First-principles data

Crystal	Space group	Functional	Modulus of rigidity (G) [GPa]	Tensile modulus [GPa]
Sr2Si5N8	Cc	DFT (r2SCAN)	101	253
V4CoNi3Cu4	P-1	DFT (r2SCAN)	67	178
Hf3Zr2Si4	P41212	DFT (r2SCAN)	96	237
Ca5Zn7Mo6O30	P1	DFT (r2SCAN)	31	80
AgPd3S4	Cmmm	DFT (r2SCAN)	15	44
ZrNbGa4	C2/m	DFT (r2SCAN)	73	182
Ti2IrIn	I4/mmm	DFT (r2SCAN)	48	130
MgCdS2	R-3m	r2SCAN+rVV10	46	117
Ce11BiO24	P2/m	DFT (r2SCAN)	73	194
Cr3Ru2HgGe	P4/nmm	DFT (r2SCAN)	55	141
KLiY2Ge2S6	P21/m	DFT-PBEsol	17	41
HfPt5Bi2	I4/mmm	DFT (r2SCAN)	39	103